Simulation summary

When ZrNiSb (Pnma) (r2SCAN structure, axes b < a < c) is calculated with LAK + Boltzmann transport with a constant mean free path (remark: not checked against measurements), the transverse orbital magnetoresistance Δρ/ρ (averaged over three axes, with field times mean free path at 100 T nm) is 1.4 %, the transverse orbital magnetoresistance Δρ/ρ (averaged over three axes, with field times mean free path at 1000 T nm) is 41 %, the longitudinal orbital magnetoresistance Δρ/ρ (averaged over three axes, with field times mean free path at 100 T nm) is 0.81 % and the longitudinal orbital magnetoresistance Δρ/ρ (averaged over three axes, with field times mean free path at 1000 T nm) is 23 %.
We ran HSE06 + Boltzmann transport with a constant mean free path on LaRu3Si2 (P6/mmm, No. 191) (at the r2SCAN equilibrium geometry) (remark: not checked against measurements) and found that its transverse orbital magnetoresistance Δρ/ρ (averaged over three axes, with field times mean free path at 100 T nm) is 0.79 %, its transverse orbital magnetoresistance Δρ/ρ (averaged over three axes, with field times mean free path at 1000 T nm) is 39 %, its longitudinal orbital magnetoresistance Δρ/ρ (averaged over three axes, with field times mean free path at 100 T nm) is 0.16 % and its longitudinal orbital magnetoresistance Δρ/ρ (averaged over three axes, with field times mean free path at 1000 T nm) is 6.5 %.
When AsCd4Cu7 (Pnnm, No. 58) (r2SCAN-optimized geometry with lattice parameters c < a < b) is calculated with PBEsol + Boltzmann transport with a constant mean free path (remark: not checked against measurements), the transverse orbital magnetoresistance Δρ/ρ (averaged over three axes, with field times mean free path at 100 T nm) is 6.4 %, the transverse orbital magnetoresistance Δρ/ρ (averaged over three axes, with field times mean free path at 1000 T nm) is 130 %, the longitudinal orbital magnetoresistance Δρ/ρ (averaged over three axes, with field times mean free path at 100 T nm) is 3.4 % and the longitudinal orbital magnetoresistance Δρ/ρ (averaged over three axes, with field times mean free path at 1000 T nm) is 43 %.
When Ni3Si4Zr2 (Cmce, No. 64) (r²SCAN meta-GGA geometry, axes labelled b, c, a from longest to shortest) is calculated with PBEsol + Boltzmann transport with a constant mean free path (remark: not checked against measurements), the transverse orbital magnetoresistance Δρ/ρ (averaged over three axes, with field times mean free path at 100 T nm) is 2.0 %, the transverse orbital magnetoresistance Δρ/ρ (averaged over three axes, with field times mean free path at 1000 T nm) is 53 %, the longitudinal orbital magnetoresistance Δρ/ρ (averaged over three axes, with field times mean free path at 100 T nm) is 0.81 % and the longitudinal orbital magnetoresistance Δρ/ρ (averaged over three axes, with field times mean free path at 1000 T nm) is 18 %.
When Al2CaGa2 (I4/mmm, No. 139) (at the r2SCAN equilibrium geometry) is calculated with LAK + Boltzmann transport with a constant mean free path (remark: not checked against measurements), the transverse orbital magnetoresistance Δρ/ρ (averaged over three axes, with field times mean free path at 100 T nm) is 4.3 %, the transverse orbital magnetoresistance Δρ/ρ (averaged over three axes, with field times mean free path at 1000 T nm) is 75 %, the longitudinal orbital magnetoresistance Δρ/ρ (averaged over three axes, with field times mean free path at 100 T nm) is 2.3 % and the longitudinal orbital magnetoresistance Δρ/ρ (averaged over three axes, with field times mean free path at 1000 T nm) is 25 %.
When Cu2InY2 (P4/mbm, No. 127) (at the r2SCAN equilibrium geometry) is calculated with r2SCAN with spin–orbit coupling + Boltzmann transport with a constant mean free path (remark: not checked against measurements), the transverse orbital magnetoresistance Δρ/ρ (averaged over three axes, with field times mean free path at 100 T nm) is 3.5 %, the transverse orbital magnetoresistance Δρ/ρ (averaged over three axes, with field times mean free path at 1000 T nm) is 54 %, the longitudinal orbital magnetoresistance Δρ/ρ (averaged over three axes, with field times mean free path at 100 T nm) is 1.1 % and the longitudinal orbital magnetoresistance Δρ/ρ (averaged over three axes, with field times mean free path at 1000 T nm) is 15 %.
We ran PBEsol + Boltzmann transport with a constant mean free path on rock-salt BiLu (Fm-3m, No. 225) (at the r2SCAN equilibrium geometry) (remark: not checked against measurements; without dispersion, so weakly bound layers or chains may lie too far apart) and found that its transverse orbital magnetoresistance Δρ/ρ (averaged over three axes, with field times mean free path at 100 T nm) is 1.4 %, its transverse orbital magnetoresistance Δρ/ρ (averaged over three axes, with field times mean free path at 1000 T nm) is 72 %, its longitudinal orbital magnetoresistance Δρ/ρ (averaged over three axes, with field times mean free path at 100 T nm) is 0.14 % and its longitudinal orbital magnetoresistance Δρ/ρ (averaged over three axes, with field times mean free path at 1000 T nm) is 3.4 %.
When LaRh (Cmcm) (r2SCAN structure, axes a < c < b) is calculated with r2SCAN with spin–orbit coupling + Boltzmann transport with a constant mean free path (remark: not checked against measurements), the transverse orbital magnetoresistance Δρ/ρ (averaged over three axes, with field times mean free path at 100 T nm) is 2.1 %, the transverse orbital magnetoresistance Δρ/ρ (averaged over three axes, with field times mean free path at 1000 T nm) is 72 %, the longitudinal orbital magnetoresistance Δρ/ρ (averaged over three axes, with field times mean free path at 100 T nm) is 0.82 % and the longitudinal orbital magnetoresistance Δρ/ρ (averaged over three axes, with field times mean free path at 1000 T nm) is 22 %.
We ran HSE06 + Boltzmann transport with a constant mean free path on Cu3Au-type Ni3Sn (at the r2SCAN equilibrium geometry) (remark: not checked against measurements) and found that its transverse orbital magnetoresistance Δρ/ρ (averaged over three axes, with field times mean free path at 100 T nm) is 1.9 %, its transverse orbital magnetoresistance Δρ/ρ (averaged over three axes, with field times mean free path at 1000 T nm) is 85 %, its longitudinal orbital magnetoresistance Δρ/ρ (averaged over three axes, with field times mean free path at 100 T nm) is 1.4 % and its longitudinal orbital magnetoresistance Δρ/ρ (averaged over three axes, with field times mean free path at 1000 T nm) is 42 %.
We ran r2SCAN with spin–orbit coupling + Boltzmann transport with a constant mean free path on IrSc2 (Fd-3m, No. 227) (at the r2SCAN equilibrium geometry) (remark: not checked against measurements) and found that its transverse orbital magnetoresistance Δρ/ρ (averaged over three axes, with field times mean free path at 100 T nm) is 2.4 %, its transverse orbital magnetoresistance Δρ/ρ (averaged over three axes, with field times mean free path at 1000 T nm) is 72 %, its longitudinal orbital magnetoresistance Δρ/ρ (averaged over three axes, with field times mean free path at 100 T nm) is 0.95 % and its longitudinal orbital magnetoresistance Δρ/ρ (averaged over three axes, with field times mean free path at 1000 T nm) is 17 %.
We ran LAK + Boltzmann transport with a constant mean free path on Hf3Ni2Si3 (Cmcm) (r2SCAN structure, axes a < b < c) (remark: not checked against measurements) and found that its transverse orbital magnetoresistance Δρ/ρ (averaged over three axes, with field times mean free path at 100 T nm) is 1.3 %, its transverse orbital magnetoresistance Δρ/ρ (averaged over three axes, with field times mean free path at 1000 T nm) is 23 %, its longitudinal orbital magnetoresistance Δρ/ρ (averaged over three axes, with field times mean free path at 100 T nm) is 0.55 % and its longitudinal orbital magnetoresistance Δρ/ρ (averaged over three axes, with field times mean free path at 1000 T nm) is 9.9 %.
We ran r2SCAN + Boltzmann transport with a constant mean free path on As2LuNi4 (P42/mnm, No. 136) (at the r2SCAN equilibrium geometry) (remark: not checked against measurements) and found that its transverse orbital magnetoresistance Δρ/ρ (averaged over three axes, with field times mean free path at 100 T nm) is 3.1 %, its transverse orbital magnetoresistance Δρ/ρ (averaged over three axes, with field times mean free path at 1000 T nm) is 56 %, its longitudinal orbital magnetoresistance Δρ/ρ (averaged over three axes, with field times mean free path at 100 T nm) is 1.5 % and its longitudinal orbital magnetoresistance Δρ/ρ (averaged over three axes, with field times mean free path at 1000 T nm) is 20 %.
When RuSiY (Pnma, No. 62) (geometry optimized at the r²SCAN level, axis convention b < a < c) is calculated with r2SCAN + Boltzmann transport with a constant mean free path (remark: not checked against measurements), the transverse orbital magnetoresistance Δρ/ρ (averaged over three axes, with field times mean free path at 100 T nm) is 1.4 %, the transverse orbital magnetoresistance Δρ/ρ (averaged over three axes, with field times mean free path at 1000 T nm) is 43 %, the longitudinal orbital magnetoresistance Δρ/ρ (averaged over three axes, with field times mean free path at 100 T nm) is 0.67 % and the longitudinal orbital magnetoresistance Δρ/ρ (averaged over three axes, with field times mean free path at 1000 T nm) is 16 %.
We ran r2SCAN + Boltzmann transport with a constant mean free path on B2 AlRh (Pm-3m, No. 221) (at the r2SCAN equilibrium geometry) (remark: not checked against measurements) and found that its transverse orbital magnetoresistance Δρ/ρ (averaged over three axes, with field times mean free path at 100 T nm) is 0.73 %, its transverse orbital magnetoresistance Δρ/ρ (averaged over three axes, with field times mean free path at 1000 T nm) is 27 %, its longitudinal orbital magnetoresistance Δρ/ρ (averaged over three axes, with field times mean free path at 100 T nm) is 0.084 % and its longitudinal orbital magnetoresistance Δρ/ρ (averaged over three axes, with field times mean free path at 1000 T nm) is 1.6 %.
We ran LAK + Boltzmann transport with a constant mean free path on Mg (Im-3m) (r2SCAN structure) (remark: not checked against measurements; the lattice has imaginary phonons at 295 K in one or more functionals) and found that its transverse orbital magnetoresistance Δρ/ρ (averaged over three axes, with field times mean free path at 100 T nm) is 1.2 %, its transverse orbital magnetoresistance Δρ/ρ (averaged over three axes, with field times mean free path at 1000 T nm) is 37 %, its longitudinal orbital magnetoresistance Δρ/ρ (averaged over three axes, with field times mean free path at 100 T nm) is 0.85 % and its longitudinal orbital magnetoresistance Δρ/ρ (averaged over three axes, with field times mean free path at 1000 T nm) is 23 %.
When orthorhombic B2Os (Pmmn, No. 59) (r²SCAN meta-GGA geometry, axes labelled b, c, a from longest to shortest) is calculated with PBEsol + Boltzmann transport with a constant mean free path (remark: not checked against measurements), the transverse orbital magnetoresistance Δρ/ρ (averaged over three axes, with field times mean free path at 100 T nm) is 0.68 %, the transverse orbital magnetoresistance Δρ/ρ (averaged over three axes, with field times mean free path at 1000 T nm) is 25 %, the longitudinal orbital magnetoresistance Δρ/ρ (averaged over three axes, with field times mean free path at 100 T nm) is 0.18 % and the longitudinal orbital magnetoresistance Δρ/ρ (averaged over three axes, with field times mean free path at 1000 T nm) is 6.4 %.
We ran HSE06 + Boltzmann transport with a constant mean free path on AlLuSi (Cmcm, No. 63) (r²SCAN meta-GGA geometry, axes labelled b, c, a from longest to shortest) (remark: not checked against measurements) and found that its transverse orbital magnetoresistance Δρ/ρ (averaged over three axes, with field times mean free path at 100 T nm) is 1.2 %, its transverse orbital magnetoresistance Δρ/ρ (averaged over three axes, with field times mean free path at 1000 T nm) is 37 %, its longitudinal orbital magnetoresistance Δρ/ρ (averaged over three axes, with field times mean free path at 100 T nm) is 0.44 % and its longitudinal orbital magnetoresistance Δρ/ρ (averaged over three axes, with field times mean free path at 1000 T nm) is 16 %.
When B2 IrSc (Pm-3m, No. 221) (at the r2SCAN equilibrium geometry) is calculated with LAK + Boltzmann transport with a constant mean free path (remark: not checked against measurements), the transverse orbital magnetoresistance Δρ/ρ (averaged over three axes, with field times mean free path at 100 T nm) is 5.3 %, the transverse orbital magnetoresistance Δρ/ρ (averaged over three axes, with field times mean free path at 1000 T nm) is 120 %, the longitudinal orbital magnetoresistance Δρ/ρ (averaged over three axes, with field times mean free path at 100 T nm) is 0.41 % and the longitudinal orbital magnetoresistance Δρ/ρ (averaged over three axes, with field times mean free path at 1000 T nm) is 2.7 %.
We ran HSE06 + Boltzmann transport with a constant mean free path on BaNiSn3 (I4mm) (r2SCAN structure) (remark: not checked against measurements) and found that its transverse orbital magnetoresistance Δρ/ρ (averaged over three axes, with field times mean free path at 100 T nm) is 2.3 %, its transverse orbital magnetoresistance Δρ/ρ (averaged over three axes, with field times mean free path at 1000 T nm) is 50 %, its longitudinal orbital magnetoresistance Δρ/ρ (averaged over three axes, with field times mean free path at 100 T nm) is 1.6 % and its longitudinal orbital magnetoresistance Δρ/ρ (averaged over three axes, with field times mean free path at 1000 T nm) is 23 %.
We ran HSE06 + Boltzmann transport with a constant mean free path on S2Ta3 (Aem2, No. 39) (r2SCAN-optimized geometry with lattice parameters c < a < b) (remark: not checked against measurements; its Fermi surface is small, so slight doping could change this greatly; it may really have a gap in this method) and found that its transverse orbital magnetoresistance Δρ/ρ (averaged over three axes, with field times mean free path at 100 T nm) is 5.8 %, its transverse orbital magnetoresistance Δρ/ρ (averaged over three axes, with field times mean free path at 1000 T nm) is 220 %, its longitudinal orbital magnetoresistance Δρ/ρ (averaged over three axes, with field times mean free path at 100 T nm) is 2.4 % and its longitudinal orbital magnetoresistance Δρ/ρ (averaged over three axes, with field times mean free path at 1000 T nm) is 28 %.
We ran PBEsol + Boltzmann transport with a constant mean free path on NiAs-type BiRh (P63/mmc, No. 194) (at the r2SCAN equilibrium geometry) (remark: not checked against measurements; the lattice has imaginary phonons at 295 K in one or more functionals) and found that its transverse orbital magnetoresistance Δρ/ρ (averaged over three axes, with field times mean free path at 100 T nm) is 1.1 %, its transverse orbital magnetoresistance Δρ/ρ (averaged over three axes, with field times mean free path at 1000 T nm) is 27 %, its longitudinal orbital magnetoresistance Δρ/ρ (averaged over three axes, with field times mean free path at 100 T nm) is 0.90 % and its longitudinal orbital magnetoresistance Δρ/ρ (averaged over three axes, with field times mean free path at 1000 T nm) is 14 %.
When Au2Si2Sr (I4/mmm, No. 139) (at the r2SCAN equilibrium geometry) is calculated with r2SCAN with spin–orbit coupling + Boltzmann transport with a constant mean free path (remark: not checked against measurements), the transverse orbital magnetoresistance Δρ/ρ (averaged over three axes, with field times mean free path at 100 T nm) is 0.69 %, the transverse orbital magnetoresistance Δρ/ρ (averaged over three axes, with field times mean free path at 1000 T nm) is 25 %, the longitudinal orbital magnetoresistance Δρ/ρ (averaged over three axes, with field times mean free path at 100 T nm) is 0.21 % and the longitudinal orbital magnetoresistance Δρ/ρ (averaged over three axes, with field times mean free path at 1000 T nm) is 9.3 %.
When antifluorite Ir2P (at the r2SCAN equilibrium geometry) is calculated with r2SCAN + Boltzmann transport with a constant mean free path (remark: not checked against measurements; the lattice has imaginary phonons at 295 K in one or more functionals), the transverse orbital magnetoresistance Δρ/ρ (averaged over three axes, with field times mean free path at 100 T nm) is 0.44 %, the transverse orbital magnetoresistance Δρ/ρ (averaged over three axes, with field times mean free path at 1000 T nm) is 16 %, the longitudinal orbital magnetoresistance Δρ/ρ (averaged over three axes, with field times mean free path at 100 T nm) is 0.12 % and the longitudinal orbital magnetoresistance Δρ/ρ (averaged over three axes, with field times mean free path at 1000 T nm) is 2.9 %.
When C15 Au2Pb (at the r2SCAN equilibrium geometry) is calculated with LAK + Boltzmann transport with a constant mean free path (remark: not checked against measurements), the transverse orbital magnetoresistance Δρ/ρ (averaged over three axes, with field times mean free path at 100 T nm) is 10 %, the transverse orbital magnetoresistance Δρ/ρ (averaged over three axes, with field times mean free path at 1000 T nm) is 300 %, the longitudinal orbital magnetoresistance Δρ/ρ (averaged over three axes, with field times mean free path at 100 T nm) is 2.8 % and the longitudinal orbital magnetoresistance Δρ/ρ (averaged over three axes, with field times mean free path at 1000 T nm) is 16 %.